Calculated properties

Within r²SCAN on HSE06 geometries, B on N's site in BN (F-43m) (charge +3, spin 1/2, about C1 symmetry, nucleus: N with 4 B at 1.48 to 1.58 Å, 2.69 Å from the atom with the most spin) (remark: this charge is never the stable one; in a test radical the isotropic part was over 25% off the all-electron value) is found to have an isotropic ¹⁴N hyperfine coupling a of 5.73 MHz and an axial ¹⁴N hyperfine coupling b (A∥ = a + 2b) of 2.22 MHz.
Within PBEsol on HSE06 geometries, the scandium–zirconium complex (Sc_Al–Zr_Al) in wurtzite aluminum nitride (P63mc, No. 186) (charge -1, spin 1, about Cs symmetry, nucleus: N with 2 Al at 1.80 Å, 1 Zr at 2.09 Å and 1 Sc at 2.12 Å, 2.09 Å from the atom with the most spin) is found to have an isotropic ¹⁴N hyperfine coupling a of -2.31 MHz, an axial ¹⁴N hyperfine coupling b (A∥ = a + 2b) of -0.64 MHz and a net spin on the atom (in its Voronoi cell) of 0.089 electrons.
Within DD-PBE0 on HSE06 geometries, the iron–scandium complex (Fe_Ga–Sc_Ga) in wurtzite gallium(III) nitride (P63mc, No. 186) (charge 0, spin 5/2, about C1 symmetry, nucleus: N with 3 Ga at 1.94 to 1.95 Å and 1 Fe at 1.97 Å, 1.97 Å from the atom with the most spin, mean of 2 alike) is found to have an isotropic ¹⁴N hyperfine coupling a of 4.79 MHz, an axial ¹⁴N hyperfine coupling b (A∥ = a + 2b) of 0.96 MHz, a quadrupole coupling eQVzz/h of ¹⁴N of -0.74 MHz and a net spin on the atom (in its Voronoi cell) of 0.168 electrons.
Within DD-PBE0 on HSE06 geometries, a technetium-on-silicon substitution (Tc_Si) in β-silicon nitride (P63/m, No. 176) (charge -2, spin 1/2, about C1 symmetry, nucleus: N with 2 Si at 1.64 Å and 1 Tc at 2.05 Å, 2.05 Å from the atom with the most spin) is found to have an isotropic ¹⁴N hyperfine coupling a of 0.02 MHz, an axial ¹⁴N hyperfine coupling b (A∥ = a + 2b) of 2.37 MHz and a net spin on the atom (in its Voronoi cell) of 0.050 electrons.
The fluorine–oxygen complex (F_O–O_N) in sinoite (disilicon dinitride oxide) (charge +1, spin 1/2, about C1 symmetry, nucleus: N with 3 Si at 1.71 to 1.74 Å, 1.71 Å from the atom with the most spin) was studied in PBEsol on HSE06 geometries (remark: this charge is never the stable one), where its isotropic ¹⁴N hyperfine coupling a equals 22.8 MHz, its axial ¹⁴N hyperfine coupling b (A∥ = a + 2b) equals 2.29 MHz, its quadrupole coupling eQVzz/h of ¹⁴N equals -2.08 MHz and its net spin on the atom (in its Voronoi cell) equals 0.047 electrons.